First-principles data

Within r2SCAN ΔSCF on r2SCAN+rVV10 geometries, a Zn atom (bonded to 2 C, and to O and Zn of the surface) of intact adsorbed ZnEt2 on clean surface of InGaZnO4 in the amorphous phase (coverage 0.86 per nm²) (remark: not checked against measurements; one small patch, and a learned potential made the glass; at best metastable, as a reacted form is lower) is found to have a core-level Zn 2p3/2 binding-energy shift (relative to Zn bonded to 2 C in gaseous ZnEt2) of -0.45 eV, an initial-state part of the Zn 2p3/2 shift (relative to Zn bonded to 2 C in gaseous ZnEt2) of 0.75 eV and a final-state (screening) part of the Zn 2p3/2 shift (relative to Zn bonded to 2 C in gaseous ZnEt2) of -1.20 eV.
Within HSE06 ΔSCF on r2SCAN+rVV10 geometries, a surface Zn atom (bonded to 4 O; 1.3 Å below the adsorbate-free surface's top heavy atom; one of 2 alike) beside the adsorbed product of the step O-H* + AlCl3 → O-AlCl2* + HCl on hydroxylated (0001) surface of wurtzite ZnO with 5.6 bridging OH groups per nm² (coverage 0.92 per nm²) (remark: its lab check passed, but had no case like this; the slab has an unscreened polarization field; the slab's own field lowers the top's lines by roughly 0.2 eV against the substrate's; the product may have lower forms) is found to have a ΔE_B(Zn 2p3/2) relative to the substrate line of 0.49 eV.